Simulation summary

Pd2Cu3 in C2/m; MACE-MPA-0 (machine-learned potential); lowest optical phonon at the zone centre (negative if imaginary) 119.1 cm⁻¹
LiHgBr3 in C2/m, monoclinic, ε_biax = -1% in the (001) plane; r2SCAN+D3(BJ); lowest optical phonon at the zone centre (negative if imaginary) 10.39 cm⁻¹
Zr2AuZn in Cmmm, orthorhombic; r2SCAN; lowest optical phonon at the zone centre (negative if imaginary) 75.36 cm⁻¹
aluminum(III) oxide (Al2O3) in P63/mmc, hexagonal, at 12 GPa; r2SCAN; lowest optical phonon at the zone centre (negative if imaginary) 160.3 cm⁻¹; mean lattice thermal conductivity at 300 K 26.86 W/(m K); lattice thermal conductivity across the c axis at 300 K 26.51 W/(m K); lattice thermal conductivity along the c axis at 300 K 27.59 W/(m K); mean lattice thermal conductivity at 300 K with a single isotope of each element 26.89 W/(m K) [measured: Al2O3 (alumina) at ambient pressure: thermal conductivity 35 W/(m K); Al2O3 (corundum, R-3c) at ambient pressure: thermal conductivity 0.3 W/(cm K), or 30 W/(m K) (in the basal plane, 298 K), thermal conductivity 38.9 W/(m K) (along c, 298 K)]
α-titanium, [11-20] axis strained by +1%, remaining dimensions unchanged; LDA; lowest optical phonon at the zone centre (negative if imaginary) 101.5 cm⁻¹
ScAlO3 in Pmc21; PET-OMat-S (machine-learned potential); lowest optical phonon at the zone centre (negative if imaginary) 118.4 cm⁻¹
AuPAs in P3m1; SevenNet-l3i5 (machine-learned potential); lowest optical phonon at the zone centre (negative if imaginary) -143.3 cm⁻¹
Pt2AgGa2 in P-3m1, trigonal; PET-OMat-S (machine-learned potential); lowest optical phonon at the zone centre (negative if imaginary) 67.43 cm⁻¹
MgYZnGa in F-43m, cubic; PBEsol; lowest optical phonon at the zone centre (negative if imaginary) 125.5 cm⁻¹
Fe2Ni in Cmmm, orthorhombic; MACE-MPA-0 (machine-learned potential); lowest optical phonon at the zone centre (negative if imaginary) 137.9 cm⁻¹
Ir2CuGa in Fm-3m, cubic; PBEsol; lowest optical phonon at the zone centre (negative if imaginary) 123.9 cm⁻¹
CaPbC4N4S4 in C2, monoclinic; r2SCAN; lowest optical phonon at the zone centre (negative if imaginary) 43.03 cm⁻¹